{"compound": "a-InGaZnO4 (cooling rate 270 K/ps)", "system": "O atom (bonded to 2 In and 2 Zn; 2.89 Å from the defect) at interstitial H (charge +1; as a hydroxyl; nearest metals Zn at 2.4 Å, In at 2.6 Å, Ga at 2.6 Å, In at 2.8 Å and In at 2.9 Å)", "method": "LAK on r2SCAN geometries", "remark": "such values missed their lab check; a learned potential made the glass", "C_Q(¹⁷O) [MHz]": -1.89}